Fe6AlGe [P4/mmm], (100) surface; DFT-r2SCAN; surface energy per unit area: 2.22 J/m2
InAlO2 [R-3m], (0001) surface; DFT-r2SCAN; work function Φ: 3.88 eV